{"formula": "a-Si3N4 with 4.3 NH2 sites and 4.3 NH sites per nm² of surface", "case": "surface N atom (bonded to 2 H and Si, and to Ga of the adsorbate; 0.8 Å below the adsorbate-free surface's top heavy atom) beside intact adsorbed GaEt3, coverage = 0.86/nm2", "xc": "r²SCAN ΔSCF on r²SCAN+rVV10 geometries", "remark": "its lab check passed, but had no case like this; one small patch, and a learned potential made the glass; the surface is metastable, as it has a lower form", "core-level N 1s binding energy (from the vacuum level of the adsorbate-free surface, calibrated to one measured line) [eV]": 402.93, "core-level N 1s binding-energy shift (relative to the substrate's own line) [eV]": 1.92, "initial-state part of the N 1s shift (relative to the substrate's own line) [eV]": 1.42, "final-state (screening) part of the N 1s shift (relative to the substrate's own line) [eV]": 0.50}